Calculated properties

- a shorted capacitor of polar (Pca21) Hf0.5Zr0.5O2 (001) between Ta-ended TaN(111) electrodes, 8 cation planes thick, ordered alloy, rock-salt TaN strained to fit the film, abrupt single-domain model, polarization counted from cubic fluorite, with 1/2 H added for each outermost cation at its top interface: PBEsol on r2SCAN+rVV10 geometries (remark: not checked against measurements; an electrode reconstructed) difference between the polarities in the two interfaces' mean electron barrier (polarized up minus down) -0.31 eV, energy difference between the polarities (polarized up minus down) -0.19 J/m²
- ferroelectric o-phase (Pca21) ZrO2 (001) layer between two grounded W (110) contacts, 8 cation planes thick, bcc W strained to fit the film, abrupt single-domain model, polarization counted from cubic fluorite, with 1/2 O removed for each outermost cation at its top interface: TASK on r2SCAN+rVV10 geometries (remark: not checked against measurements) difference between the polarities in the two interfaces' mean electron barrier (polarized up minus down) -0.23 eV
- a shorted capacitor of polar (Pca21) Hf0.5Zr0.5O2 (111) between Ir(111) electrodes, 6 cation planes thick, ordered alloy, fcc Ir strained to fit the film, abrupt single-domain model, polarization counted from cubic fluorite, with 1/2 F added for each outermost cation at its top interface: RPBE on r2SCAN+rVV10 geometries (remark: not checked against measurements) difference between the polarities in the two interfaces' mean electron barrier (polarized up minus down) 0.00 eV, energy difference between the polarities (polarized up minus down) -0.17 J/m²